Computed values

Crystal  Space group  Method  Calculated VBM–CBM gap [eV]
PuPaTl2S4  P2/m, no. 10  HSE06  0.4
Na3Ga(SO4)3  R-3  r²SCAN  5.7
TaCrSr4O8  Cmmm, no. 65  HSE06  4.3
Ga2Zn12Mg5  C2/m, no. 12  r²SCAN  0.0
OsCu2KBr8  P-1, no. 2  HSE06  0.9
InLa2  Pnma, no. 62  r²SCAN  0.0
RuSrPF  P4/nmm, no. 129  HSE06  0.0
Tc2K4OCl10  I4/mmm, no. 139  HSE06  3.0